Simulation summary

At the PBEsol+DMFT level, AlB2-type niobium diboride (ε_biax = -0.8% in the (101̄0) plane) shows a largest long-lived d-shell local moment in the paramagnetic state of 0.043 μB, a maximum instantaneous local moment of a d shell of 1.677 μB and a quasiparticle mass enhancement of 1.061.